DFT results

Calculations on monoclinic CaMg2Al2N4 (Cm) with PET-MAD-S 1.6 (machine-learned potential) yield a formation enthalpy of -1.30 eV/atom.